Computed values

According to r2SCAN, orthorhombic VAg4 (Fmmm, #69) has an atomic volume of 16.4 Å³/atom.